DFT results

MgF2(110) surface, reaction Mg(OH)* + F* + H2O(g) → Mg(OH)2* + HF(g) at a top Mg atom (originally bonded to 5 F), cell area 1.58 nm² by ωB97M-V//r²SCAN+rVV10 (remark: not checked against measurements) -> energy change on ligand uptake 0.57 eV